First-principles data

MgYGe (No. 189) / r2SCAN / calculated band gap 0.00 eV
orthorhombic Nb2BaO6(023) surface (No. 20) / r2SCAN / surface energy 0.96 J/m²
SnIn2ZnN4 (No. 121) / HSE06 / calculated least direct gap 0.80 eV
Hf2Te(100) surface (No. 12), slab: large / RPBE / adsorption energy of S by RPBE -3.03 eV
InSc2Se(10-10) surface (No. 194) / r2SCAN+rVV10 / work function 3.35 eV
Ni4Al3Si (Im-3m) / r2SCAN / formation energy -0.61 eV per atom
Y2PS (No. 166) / r2SCAN / volume 22.1 Å³ per atom
GaTi6Ge (No. 187) / r2SCAN / volume 16.0 Å³ per atom
SnWO4 (Pnna) / HSE06 / complexity factor of the electrons in HSE06 3.5 / electron mass in HSE06, in the lightest direction 0.69 mₑ / least vertical distance from the electrons' band to the next, near its edge, in HSE06 0.00 eV / assured complexity factor of the electrons in HSE06 3.5 / assured density-of-states mass of the electrons in HSE06 3.19 mₑ / least vertical distance from the electrons' band to the next, near its edge, in HSE06, up to 5 eV 0.00 eV
Al3Ti2Mg(131) surface (No. 65) / r2SCAN / surface energy 1.51 J/m²
Ge2Se (Cmcm) / HSE06 / calculated band gap 0.00 eV
Bi2GeSe4 (No. 160) / vdW-DF-cx / volume 26.5 Å³ per atom
ordered Mg0.2Zn0.8Te (No. 156) / r2SCAN+rVV10 / shear modulus 21 GPa / Young's modulus 55 GPa
WSi2O6 (No. 15) / r2SCAN+U / volume 12.3 Å³ per atom
HoCoSi2 (Cmcm), face: (0 1 0) / a learned potential, on slabs that it relaxed and DFT didn't / mean surface energy of the equilibrium shape, from slabs that a learned potential relaxed and DFT didn't 1.77 J/m² / share of the equilibrium shape on its main form of face, from slabs that a learned potential relaxed and DFT didn't 33 % / flatness of the equilibrium shape, from slabs that a learned potential relaxed and DFT didn't 1.014 / elongation of the equilibrium shape, from slabs that a learned potential relaxed and DFT didn't 1.13 / sphericity of the equilibrium shape, from slabs that a learned potential relaxed and DFT didn't 0.96 / share of the equilibrium shape on {010}, from slabs that a learned potential relaxed and DFT didn't 3 %
Ta2TiN(001) surface (No. 129) / r2SCAN / surface energy 2.17 J/m²